Calculations on the (010) face of IrFe5 in Cmmm (film thickness 13.0 Å) with DFT (PBEsol) yield a vacuum work function of 3.9 eV.
Calculations on the (11-20) surface of ZnMoN2 in P63mc (7.2 Å film) with DFT (PBEsol) yield a vacuum work function of 3.9 eV.
Calculations on a (11-20) film of Mg2InN (about 8 Å thick (on the ordered crystal's own axes), with Tl for the outermost In) with DFT (PBEsol) yield a vacuum work function of 3.7 eV.
Calculations on the (100) face of InAg5Sr in I-4m2 (film thickness 10.8 Å) with r2SCAN meta-GGA yield a vacuum work function of 4.0 eV.
With r2SCAN meta-GGA, we obtain for the (001) surface of CuSn2 in Pnma (11.7 Å film) a vacuum work function of 4.6 eV.
Calculations on a (110) slab of ZnAu2Y3 (thickness of about 13 Å, with substitution of the outermost Au by Cu) with DFT (PBEsol) yield a vacuum work function of 3.3 eV.
Calculations on a (110) slab of AlPt2Ti (thickness of about 8 Å, with substitution of the outermost Al by Ga) with r2SCAN meta-GGA (remark: doubtful) yield a vacuum work function of 4.5 eV.
With HSE06 hybrid DFT, we obtain for a (100) film of Ta4Mo (about 11 Å thick ({210} on the underlying cubic axes), with Zr for the outermost Ta) a vacuum work function of 3.6 eV.
Calculations on the (11-20) face of Ni4Pt3 in R-3m (film thickness 4.0 Å) with DFT (PBEsol) yield a vacuum work function of 5.0 eV.
With DFT-LDA, we obtain for the (110) surface of Sc8AgGa2 in C2/m (4.4 Å film) a vacuum work function of 3.2 eV.
Calculations on the (001) face of NiPt2 in I4/mmm (film thickness 5.5 Å) with HSE06 hybrid DFT (remark: doubtful: the cells may be in different spin or electronic states, so their differences needn't come from the stated change) yield a vacuum work function of 5.5 eV.
Calculations on the (100) surface of CoPt3Ni2 in C2/m (12.9 Å film) with PBEsol+SOC yield a vacuum work function of 5.3 eV.
Calculations on the (110) face of CuNiYMg in F-43m (film thickness 11.4 Å) with OFR2 yield a vacuum work function of 3.2 eV.
Calculations on the (110) surface of Nb3In in P4/mmm (9.6 Å film) with DFT (PBEsol) yield a vacuum work function of 4.7 eV.
With r2SCAN-L, we obtain for a (10-11) film of Mg2LaAs2 (about 10 Å thick (on the ordered crystal's own axes), with Sb for the outermost As) a vacuum work function of 4.5 eV.
Calculations on the (110) face of ZnIrMg in I4mm (film thickness 8.9 Å) with r2SCAN meta-GGA yield a vacuum work function of 4.4 eV.